Calculated properties

* silicon, S–Te defect pair (S_Si–Te_Si), charge +1, spin 1/2, about Cs symmetry, nucleus: Si with 1 S at 2.31 Å and 3 Si at 2.33 to 2.35 Å, with the most spin, mean of 2 alike: PBEsol on HSE06 geometries (remark: probably depends on the cell's size; sensitive to the k-mesh) atomic spin population (Voronoi partitioning) 0.067 electrons
* gallium phosphide, Cd–O defect pair (Cd_Ga–O_P), charge -1, spin 1/2, about C3v symmetry, nucleus: Ga with 4 P at 2.36 to 2.37 Å, 3.99 Å from the atom with the most spin, mean of 3 alike: DD-PBE0 on HSE06 geometries (remark: this charge is never the stable one; probably depends on the cell's size) atomic spin population (Voronoi partitioning) 0.007 electrons
* gallium nitride, Sn–vacancy defect pair (Sn_Ga–V_Ga), charge +1, spin 3/2, about Cs symmetry, nucleus: Sn with 4 N at 1.99 to 2.08 Å, part of the defect, 4.67 Å from the atom with the most spin: PBEsol on HSE06 geometries (remark: the ground state is unsure) atomic spin population (Voronoi partitioning) -0.001 electrons
* aluminum nitride, Hf–Y defect pair (Hf_Al–Y_Al), charge 0, spin 1/2, about C1 symmetry, nucleus: Hf with 4 N at 2.02 to 2.10 Å, part of the defect and with the most spin: DD-PBE0 on HSE06 geometries atomic spin population (Voronoi partitioning) 0.310 electrons
* rutile TiO2 [P42/mnm], Rh on Ti's site, charge +1, spin 1, about Cs symmetry, nucleus: Ti with 6 O at 1.92 to 2.04 Å, 2.99 Å from the atom with the most spin, mean of 2 alike: DFT-HSE06 atomic spin population (Voronoi partitioning) -0.008 electrons, p-projected spin magnetization within the atom's PAW sphere -0.001 electrons, Nd↑ − Nd↓ in the atom's PAW sphere -0.007 electrons
* monoclinic HfO2 [P21/c], N on O's site next to Ti on Hf's site, charge 0, spin 1/2, on the O site with 3 Hf at a mean 2.08 Å, about C1 symmetry, nucleus: Hf with 6 O at 2.02 to 2.27 Å and 1 N at 2.22 Å, 2.22 Å from the atom with the most spin: DD-PBE0 on HSE06 geometries (remark: this charge is never the stable one) atomic spin population (Voronoi partitioning) -0.005 electrons
* HZO [Pc], F–La defect pair (F_O–La_Zr), polar orthorhombic phase, Hf and Zr in alternate (001) planes, charge -1, spin 1/2, on the O site with 1 Hf and 2 Zr at a mean 2.11 Å, about C1 symmetry, nucleus: Hf with 7 O at 2.06 to 2.23 Å, 3.38 Å from the atom with the most spin: DD-PBE0 on HSE06 geometries (remark: this charge is never the stable one) atomic spin population (Voronoi partitioning) 0.020 electrons
* germanium, substitutional Ag, at the measured lattice, charge -2, spin 1/2, about Cs symmetry, nucleus: Ge with 3 Ge at 2.43 to 2.45 Å and 1 Ag at 2.48 Å, with the most spin: PBEsol on HSE06 geometries (remark: probably depends on the cell's size; sensitive to the k-mesh) atomic spin population (Voronoi partitioning) 0.157 electrons
* 4H-SiC [P63mc], Si on C's site next to Ti on Si's site, 4H polytype, charge +3, spin 1/2, on the quasi-cubic site of C and the quasi-cubic site of Si, about Cs symmetry, nucleus: C with 4 Si at 1.88 to 1.91 Å, 3.21 Å from the atom with the most spin, mean of 2 alike: r2SCAN on HSE06 geometries (remark: the ground state is unsure) atomic spin population (Voronoi partitioning) 0.058 electrons
* zirconium silicate [I41/amd], La–vacancy defect pair (La_Zr–V_O), charge +2, spin 1/2, about C1 symmetry, nucleus: La with 7 O at 2.28 to 2.44 Å, part of the defect, 4.85 Å from the atom with the most spin: r2SCAN on HSE06 geometries (remark: the defect's images may have set the spin's place) atomic spin population (Voronoi partitioning) 0.005 electrons
* corundum (aluminum oxide), Y–H defect pair (Y_Al–H_i), charge 0, spin 1/2, about C1 symmetry, nucleus: Al with 6 O at 1.87 to 1.97 Å and 1 H at 1.91 Å, 1.91 Å from the atom with the most spin: r2SCAN on HSE06 geometries (remark: this charge is never the stable one) atomic spin population (Voronoi partitioning) 0.002 electrons
* bixbyite yttria, Ca–Hf defect pair (Ca_Y–Hf_Y), charge +1, spin 1/2, on the Y site with 6 O at a mean 2.28 Å and the Y site with 6 O at a mean 2.28 Å, about C1 symmetry, nucleus: Hf with 6 O at 2.06 to 2.21 Å, part of the defect, 5.6 Å from the atom with the most spin: r2SCAN on HSE06 geometries atomic spin population (Voronoi partitioning) 0.000 electrons
* zinc-blende SiGe [F-43m], Tc on Si's site, an ordered alloy, charge 0, spin 1/2, about D2d symmetry, nucleus: Si with 4 Ge at 2.40 Å, 7.85 Å from the atom with the most spin, mean of 8 alike: PBEsol on HSE06 geometries (remark: another electronic state than HSE06's; not a gapped ground state in this method) atomic spin population (Voronoi partitioning) 0.003 electrons
* HfSiO4 [I41/amd], Fe on Hf's site, charge 0, spin 3, about C1 symmetry, nucleus: Si with 4 O at 1.59 to 1.67 Å, 3.28 Å from the atom with the most spin: PBEsol on HSE06 geometries (remark: the ground state is unsure; not a gapped ground state in this method) atomic spin population (Voronoi partitioning) -0.005 electrons
* rutile tin dioxide [P42/mnm], Mn atom occupying a Sn lattice site, charge -1, spin 2, about C2h symmetry, nucleus: Mn with 6 O at 1.95 to 2.12 Å, part of the defect and with the most spin: r2SCAN on HSE06 geometries atomic spin population (Voronoi partitioning) 3.758 electrons
* monoclinic zirconium dioxide [P21/c], C–C defect pair (C_O–C_O), charge -1, spin 1/2, on the O site with 4 Zr at a mean 2.21 Å and the O site with 3 Zr at a mean 2.09 Å, about C1 symmetry, nucleus: Zr with 6 O at 2.03 to 2.51 Å and 1 C at 2.26 Å, 2.26 Å from the atom with the most spin: DFT-HSE06 (remark: this charge is never the stable one) atomic spin population (Voronoi partitioning) 0.094 electrons, integrated s spin density inside the atomic PAW sphere 0.005 electrons, p-projected spin magnetization within the atom's PAW sphere 0.001 electrons, Nd↑ − Nd↓ in the atom's PAW sphere 0.062 electrons, Nf↑ − Nf↓ in the atom's PAW sphere 0.001 electrons
* α-quartz silica [P3221], C–S defect pair (C_Si–S_O), charge -1, spin 1/2, about C1 symmetry, nucleus: Si with 4 O at 1.60 to 1.62 Å, 2.71 Å from the atom with the most spin: DD-PBE0 on HSE06 geometries (remark: a lower, rearranged state exists) atomic spin population (Voronoi partitioning) 0.005 electrons
* indium phosphide, Mg–P defect pair (Mg_In–P_In), charge 0, spin 1/2, about C1 symmetry, nucleus: P with 3 P at 2.23 to 2.27 Å, part of the defect, 2.64 Å from the atom with the most spin: DFT-HSE06 atomic spin population (Voronoi partitioning) 0.172 electrons, integrated s spin density inside the atomic PAW sphere 0.096 electrons, p-projected spin magnetization within the atom's PAW sphere 0.054 electrons, Nd↑ − Nd↓ in the atom's PAW sphere 0.001 electrons
* gallium arsenide, Ga–N defect pair (Ga_As–N_As), charge 0, spin 1, about Cs symmetry, nucleus: Ga with 3 As at 2.46 to 2.47 Å and 1 Ga at 2.48 Å, 2.48 Å from the atom with the most spin: DD-PBE0 on HSE06 geometries (remark: the ground state is unsure) atomic spin population (Voronoi partitioning) 0.076 electrons
* beta-Si3N4 [P63/m], Y on Si's site, charge -2, spin 1/2, about Cs symmetry, nucleus: Si with 4 N at 1.72 to 1.73 Å, 7.54 Å from the atom with the most spin: DD-PBE0 on HSE06 geometries (remark: this charge is never the stable one) atomic spin population (Voronoi partitioning) 0.003 electrons
* hexagonal lanthana, oxygen divacancy (V_O–V_O), charge +1, spin 1/2, on the O site with 6 La at a mean 2.73 Å and the O site with 4 La at a mean 2.39 Å, about Cs symmetry, nucleus: La with 6 O at 2.33 to 2.74 Å, 6.94 Å from the atom with the most spin: r2SCAN on HSE06 geometries atomic spin population (Voronoi partitioning) 0.109 electrons
* alpha-quartz germania, F–F defect pair (F_O–F_O), charge +1, spin 1/2, about C1 symmetry, nucleus: F with 1 Ge at 1.72 Å, part of the defect, 3.2 Å from the atom with the most spin: r2SCAN on HSE06 geometries (remark: this charge is never the stable one) atomic spin population (Voronoi partitioning) 0.000 electrons